Computed values

| crystal | case | functional | remark | a_iso(⁶⁷Zn) [MHz] | Zn-67 anisotropic HFCC A_dip (A∥ = A_iso + 2A_dip) [MHz] |
|---|---|---|---|---|---|
| ZnO | O vacancy, charge +1, spin 1/2, about C3v symmetry, nucleus: Zn with 3 O at 1.92 Å, 3.41 Å from the atom with the most spin | r2SCAN on HSE06 geometries | this charge is never the stable one; the isotropic part lacks core polarization | 36.0 | 4.64 |